DFT results

With r²SCAN, we obtain for interstitial Mo in amorphous Y$_2$Si$_2$O$_7$ (for q = +4, averaged over cells with only the lowest-energy site of each counted) (remark: this method missed its lab check; a learned potential made the glass) a nearest-neighbour distance from Mo of 1.96 Å.